Computed values

According to PBEsol, the (010) surface of vanadyl molybdate (VMoO$_5$) [Cm] (d$_{slab}$ = 3.7 Å) has an electron affinity of 5.06 eV.
At the SCAN+rVV10 level, KCoCl$_3$(10$\bar{1}$0) [P6$_3$/mmc] (d$_{slab}$ = 11.8 Å) shows an electron affinity of 3.87 eV.
According to PBEsol, Pb$_4$SnS$_4$Se(010) [Cm] (d$_{slab}$ = 6.3 Å) has an electron affinity of 3.89 eV.
At the LDA level, the (100) surface of aluminium sulphide (Al$_2$S$_3$) [C2/m] (d$_{slab}$ = 22.3 Å) shows an electron affinity of 4.75 eV.
At the HSE06 level, AuAsTe(001) [C2/m] (d$_{slab}$ = 6.6 Å) shows an electron affinity of 4.25 eV.
At the r2SCAN level, a (110) film of CdZnS2 (about 10 Å thick ({21-30} on the underlying hexagonal axes)) shows an electron affinity of 4.01 eV.
According to LDA, a 2D sheet of YHSe$_2$ [P2$_1$/m] (2-layer) has an electron affinity of 4.45 eV.
At the r2SCAN+D3(BJ) level, the (110) surface of Bi2Ti2O7 [C2/m] (11.2 Å film) shows an electron affinity of 3.29 eV.